DFT results

The 17 O atoms (those within 4 Å of the defect) at an O vacancy holding two H (charge 0; as two H on metals; the missing O was bonded to 4 Zn; nearest metals Zn at 1.9 Å, Zn at 2.0 Å, Zn at 2.1 Å, Zn at 2.1 Å and Zn at 3.7 Å) in amorphous In-Ga-Zn oxide (In:Ga:Zn = 1:1:4) was studied in DFT (r2SCAN) (remark: not checked against measurements; a learned potential made the glass; includes a lasting rearrangement of the glass), where its mean O 1s ΔBE (initial state, same atoms, defective minus defect-free) equals -0.06 eV.
The 13 O atoms (those within 4 Å of the defect) at interstitial H (charge -1; as H on metal; nearest metals In at 1.8 Å, In at 1.9 Å, Zn at 2.6 Å, Ga at 2.8 Å and In at 3.4 Å) in low-density a-InGaZnO4 (ρ = 5.24 g/cm³) was studied in DFT (r2SCAN) (remark: not checked against measurements; a learned potential made the glass; usually not the lowest form at this charge; includes a lasting rearrangement of the glass; without the cell's charged background, about 0.2 eV higher per unit of positive charge), where its mean O 1s ΔBE (initial state, same atoms, defective minus defect-free) equals -0.08 eV.
Within PBEsol on HSE06 geometries, the model's 4 O atoms bonded to one Ga, one In and one Zn in the amorphous In3GaZn2O8 in a stack of a-HfO2/a-In3GaZn2O8 stack (remark: atoms' shifts narrowly missed their lab check; one small model of the interface) is found to have an average initial-state oxygen 1s core-level binding energy shift with respect to the mean line position within the amorphous In3GaZn2O8 of 0.05 eV, a lowest initial-state contribution to the oxygen 1s chemical shift from the mean peak position inside the amorphous In3GaZn2O8 of -0.17 eV and a highest initial-state O 1s binding energy shift with respect to the average inside the a-In3GaZn2O8 of 0.30 eV.
The model's 3 O atoms bonded to two Al in the amorphous Al2O3 in a stack of cation-terminated In0.5Ga0.5As(001)/Al2O3 heterostructure was studied in PBEsol on HSE06 geometries (remark: atoms' shifts narrowly missed their lab check; one small model of the interface; the alloy is an ordered stand-in), where its average initial-state oxygen 1s core-level binding energy shift with respect to the mean line position within the amorphous Al2O3 equals -0.75 eV, its lowest initial-state contribution to the oxygen 1s chemical shift from the mean peak position inside the amorphous Al2O3 equals -0.81 eV and its highest initial-state O 1s binding energy shift with respect to the average inside the a-Al2O3 equals -0.68 eV.
Within DFT (r2SCAN), the 12 O atoms (those within 4 Å of the defect) at an O vacancy holding one H (charge +1; as H on metal; the missing O was bonded to 3 In and 1 Zn; nearest metals Zn at 1.9 Å, In at 2.1 Å, In at 2.2 Å, In at 2.4 Å and In at 3.6 Å) in amorphous In-Ga-Zn oxide (In:Ga:Zn = 4:1:1) (remark: not checked against measurements; a learned potential made the glass; without the cell's charged background, about 0.2 eV higher per unit of positive charge) is found to have a mean O 1s ΔBE (initial state, same atoms, defective minus defect-free) of 0.17 eV.
Within DFT (r2SCAN), the 14 O atoms (those within 4 Å of the defect) at an O vacancy holding one H (charge +1; as H on metal; the missing O was bonded to 2 In and 2 Zn; nearest metals In at 2.1 Å, Zn at 2.2 Å, Zn at 2.6 Å, In at 2.6 Å and Zn at 3.3 Å) in a-InZnO (In:Zn = 2:1) (remark: not checked against measurements; a learned potential made the glass; without the cell's charged background, about 0.2 eV higher per unit of positive charge) is found to have a mean O 1s ΔBE (initial state, same atoms, defective minus defect-free) of 0.10 eV.
The 14 O atoms (those within 4 Å of the defect) at an O vacancy holding one H (charge +1; as H on metal; the missing O was bonded to 3 In and 1 Ga; nearest metals In at 2.1 Å, Ga at 2.1 Å, In at 2.4 Å, In at 2.6 Å and In at 3.3 Å) in a-InGaO (In:Ga = 2:1) was studied in DFT (r2SCAN) (remark: not checked against measurements; a learned potential made the glass; without the cell's charged background, about 0.2 eV higher per unit of positive charge), where its mean O 1s ΔBE (initial state, same atoms, defective minus defect-free) equals 0.07 eV.
The model's 16 O atoms bonded to three W and one Al in the amorphous Al2O3 in a stack of amorphous Al2O3 between W(110) electrodes with 6.2 more O per nm² was studied in PBEsol on r2SCAN geometries (remark: atoms' shifts narrowly missed their lab check; one small model of the interface; the stack has a lower, rebuilt form; the shift's zero is unsure by a few tenths of an eV), where its mean O 1s binding energy shift in the initial-state approximation, relative to the average binding energy in amorphous Al2O3 at 3–5.5 Å from the metal equals 0.96 eV, its minimum initial-state O 1s core-level shift relative to the mean line in amorphous Al2O3 3 to 5.5 Å from the metal equals 0.75 eV and its highest O 1s binding energy shift without final-state screening, with zero at the mean line in amorphous Al2O3 at a distance of 3 to 5.5 Å from the metal equals 1.20 eV.
The 10 O atoms (those within 4 Å of the defect) at an O vacancy (charge +2; the missing O was bonded to 4 In; nearest metals In at 2.1 Å, In at 2.2 Å, In at 2.9 Å, In at 3.0 Å and In at 3.9 Å) in a-In2O3 was studied in DFT (r2SCAN) (remark: not checked against measurements; a learned potential made the glass; without the cell's charged background, about 0.2 eV higher per unit of positive charge), where its mean O 1s ΔBE (initial state, same atoms, defective minus defect-free) equals 0.17 eV.
Within DFT (r2SCAN), the 13 O atoms (those within 4 Å of the defect) at an O vacancy holding one H (charge +1; as H on metal; the missing O was bonded to 2 In and 2 Zn; nearest metals Zn at 1.8 Å, In at 2.2 Å, In at 2.4 Å, Zn at 2.6 Å and Zn at 3.0 Å) in a-InZnO (In:Zn = 1:3) (remark: not checked against measurements; a learned potential made the glass; without the cell's charged background, about 0.2 eV higher per unit of positive charge) is found to have a mean O 1s ΔBE (initial state, same atoms, defective minus defect-free) of 0.12 eV.
The 12 O atoms (those within 4 Å of the defect) at an O vacancy (charge +2; the missing O was bonded to 1 Ga and 3 Zn; nearest metals Zn at 2.2 Å, Ga at 2.5 Å, Zn at 2.6 Å, Zn at 2.7 Å and Zn at 3.4 Å) in amorphous indium gallium zinc oxide with an atomic ratio of In:Ga:Zn = 1:3:6 was studied in DFT (r2SCAN) (remark: not checked against measurements; a learned potential made the glass; without the cell's charged background, about 0.2 eV higher per unit of positive charge), where its mean O 1s ΔBE (initial state, same atoms, defective minus defect-free) equals 0.21 eV.
Within PBEsol on HSE06+D3(BJ) geometries, the model's 2 O atoms bonded to three Hf and one H in the amorphous HfO2 in a stack of 1L MoS2 covered by amorphous HfO2 (remark: atoms' shifts narrowly missed their lab check; one small model of the interface) is found to have an average initial-state oxygen 1s core-level binding energy shift with respect to the mean line position within the amorphous HfO2 of 0.80 eV, a lowest initial-state contribution to the oxygen 1s chemical shift from the mean peak position inside the amorphous HfO2 of 0.52 eV and a highest initial-state O 1s binding energy shift with respect to the average inside the a-HfO2 of 1.08 eV.
Within DFT (r2SCAN), the 13 O atoms (those within 4 Å of the defect) at an O vacancy (charge +2; the missing O was bonded to 3 In and 1 Zn; nearest metals In at 2.2 Å, In at 2.2 Å, In at 2.4 Å, Zn at 2.9 Å and In at 3.6 Å) in amorphous indium gallium zinc oxide with an atomic ratio of In:Ga:Zn = 2:1:1 (remark: not checked against measurements; a learned potential made the glass; includes a lasting rearrangement of the glass; without the cell's charged background, about 0.2 eV higher per unit of positive charge) is found to have a mean O 1s ΔBE (initial state, same atoms, defective minus defect-free) of 0.24 eV.
Within PBEsol on HSE06 geometries, the model's 8 O atoms bonded to two Hf and one Si in the amorphous HfO2 in a stack of HfO2/SiO2 on Si(001) (model 2) (remark: atoms' shifts narrowly missed their lab check; one small model of the interface; includes this model's interface dipole) is found to have a mean O 1s binding energy shift in the initial-state approximation with respect to the average line position within the amorphous SiO2 on top of the channel of -0.03 eV, a lowest initial-state O 1s chemical shift referenced to the average binding energy in the interior of the amorphous SiO2 on the upper channel surface of -0.62 eV and a maximum initial-state (IS) O 1s core-level binding-energy shift, with zero at the mean line inside the a-SiO2 film on the top surface of the channel of 0.28 eV.
Within PBEsol on r2SCAN geometries, the model's 9 O atoms bonded to three Ti and two Hf in the orthorhombic Hf0.5Zr0.5O2 in a stack of o-phase Hf0.5Zr0.5O2 MIM stack with TiN(111) as both electrodes (remark: atoms' shifts narrowly missed their lab check; one small model of the interface; the stack's own moments are left out; the shift's zero is unsure by a few tenths of an eV) is found to have a mean initial-state O 1s binding-energy shift (relative to the mean line 3 to 5.5 Å from the metal in the orthorhombic Hf0.5Zr0.5O2) of 0.42 eV, a lowest initial-state O 1s binding-energy shift (relative to the mean line 3 to 5.5 Å from the metal in the orthorhombic Hf0.5Zr0.5O2) of 0.36 eV and a highest initial-state O 1s binding-energy shift (relative to the mean line 3 to 5.5 Å from the metal in the orthorhombic Hf0.5Zr0.5O2) of 0.53 eV.
Within DFT (r2SCAN), the 12 non-hydroxyl O atoms (those within 4 Å of the defect) at interstitial H (charge -1; as a hydroxyl; nearest metals Ga at 2.4 Å, Ga at 2.5 Å, Zn at 2.5 Å, Ga at 2.7 Å and Ga at 2.9 Å) in a-GaZnO (Ga:Zn = 1:1) (remark: not checked against measurements; a learned potential made the glass; metals trap two of the electrons, and in HSE06 such forms are almost never as stable as charge +1; includes a lasting rearrangement of the glass; without the cell's charged background, about 0.2 eV higher per unit of positive charge) is found to have a mean O 1s ΔBE (initial state, same atoms, defective minus defect-free) of -0.02 eV.
Within DFT (r2SCAN), the 11 O atoms (those within 4 Å of the defect) at an O vacancy (charge +2; the missing O was bonded to 2 In, 1 Ga and 1 Zn; nearest metals Zn at 2.1 Å, In at 2.4 Å, Ga at 2.5 Å, In at 2.7 Å and Zn at 3.3 Å) in amorphous indium gallium zinc oxide with an atomic ratio of In:Ga:Zn = 3:1:1 (remark: not checked against measurements; a learned potential made the glass; includes a lasting rearrangement of the glass; without the cell's charged background, about 0.2 eV higher per unit of positive charge) is found to have a mean O 1s ΔBE (initial state, same atoms, defective minus defect-free) of 0.19 eV.
Within PBEsol on HSE06 geometries, the model's 2 O atoms bonded to two Zr and one Si in the amorphous Hf0.5Zr0.5O2 in a stack of (001) silicon with Hf0.5Zr0.5O2 over an interlayer of SiO2 (remark: atoms' shifts narrowly missed their lab check; one small model of the interface; includes this model's interface dipole) is found to have a mean O 1s binding energy shift in the initial-state approximation with respect to the average line position within the amorphous SiO2 on top of the channel of 0.31 eV, a lowest initial-state O 1s chemical shift referenced to the average binding energy in the interior of the amorphous SiO2 on the upper channel surface of 0.27 eV and a maximum initial-state (IS) O 1s core-level binding-energy shift, with zero at the mean line inside the a-SiO2 film on the top surface of the channel of 0.34 eV.
The 12 O atoms (those within 4 Å of the defect) at an O vacancy holding one H (charge -1; as H on metal; the missing O was bonded to 1 In, 1 Ga and 2 Zn; nearest metals Zn at 1.9 Å, Ga at 1.9 Å, Zn at 2.4 Å, In at 3.2 Å and Ga at 3.4 Å) in amorphous indium gallium zinc oxide with an atomic ratio of In:Ga:Zn = 3:1:2 was studied in DFT (r2SCAN) (remark: not checked against measurements; a learned potential made the glass; it may ionize in a larger cell; metals trap two of the electrons, and in HSE06 such forms are almost never as stable as charge +1; without the cell's charged background, about 0.2 eV higher per unit of positive charge), where its mean O 1s ΔBE (initial state, same atoms, defective minus defect-free) equals 0.02 eV.
Within DFT (r2SCAN), the 13 non-hydroxyl O atoms (those within 4 Å of the defect) at interstitial H (charge +1; as a hydroxyl; nearest metals Ga at 2.3 Å, Zn at 2.4 Å, Ga at 2.5 Å, Ga at 2.9 Å and In at 3.3 Å) in amorphous indium gallium zinc oxide with an atomic ratio of In:Ga:Zn = 2:1:2 (remark: not checked against measurements; a learned potential made the glass; includes a lasting rearrangement of the glass; without the cell's charged background, about 0.2 eV higher per unit of positive charge) is found to have a mean O 1s ΔBE (initial state, same atoms, defective minus defect-free) of 0.03 eV.
The model's 8 O atoms bonded to one Ga, one In and one Zn in the amorphous InGaZnO4 in a stack of amorphous Al2O3 on amorphous InGaZnO4 was studied in PBEsol on HSE06 geometries (remark: atoms' shifts narrowly missed their lab check; one small model of the interface), where its average initial-state oxygen 1s core-level binding energy shift with respect to the mean line position within the amorphous InGaZnO4 equals -0.33 eV, its lowest initial-state contribution to the oxygen 1s chemical shift from the mean peak position inside the amorphous InGaZnO4 equals -0.89 eV and its highest initial-state O 1s binding energy shift with respect to the average inside the a-InGaZnO4 equals -0.02 eV.
The 13 O atoms (those within 4 Å of the defect) at an O vacancy holding one H (charge +1; as H on metal; the missing O was bonded to 3 Ga; nearest metals Ga at 1.7 Å, Ga at 1.8 Å, Ga at 2.4 Å, Ga at 3.0 Å and Ga at 3.1 Å) in amorphous Ga2O3 was studied in DFT (r2SCAN) (remark: not checked against measurements; a learned potential made the glass; includes a lasting rearrangement of the glass; without the cell's charged background, about 0.2 eV higher per unit of positive charge), where its mean O 1s ΔBE (initial state, same atoms, defective minus defect-free) equals 0.12 eV.
Within DFT (r2SCAN), the 12 non-hydroxyl O atoms (those within 4 Å of the defect) at interstitial H (charge +1; as a hydroxyl; nearest metals Zn at 2.3 Å, Zn at 2.5 Å, In at 2.6 Å, Zn at 2.9 Å and In at 2.9 Å) in a-InZnO (In:Zn = 1:1) (remark: not checked against measurements; a learned potential made the glass; without the cell's charged background, about 0.2 eV higher per unit of positive charge) is found to have a mean O 1s ΔBE (initial state, same atoms, defective minus defect-free) of 0.09 eV.
Within PBEsol on r2SCAN geometries, the model's 11 O atoms bonded to three Hf and one Ti in the monoclinic HfO2(010) in a stack of (010)-oriented monoclinic HfO2 between two (001)-oriented TiN electrodes (remark: atoms' shifts narrowly missed their lab check; one small model of the interface; the stack has a lower, rebuilt form; the shift's zero is unsure by a few tenths of an eV) is found to have an average initial-state O 1s XPS shift from the mean binding energy in the monoclinic HfO2(010) region 3–5.5 Å away from the metal of 0.35 eV, a minimum initial-state O 1s core-level shift relative to the mean line position 3 to 5.5 Å from the metal in monoclinic HfO2(010) of -0.02 eV and a max ΔBE_initial(O 1s) vs. the m-HfO2(010) average at 3–5.5 Å from the metal of 0.74 eV.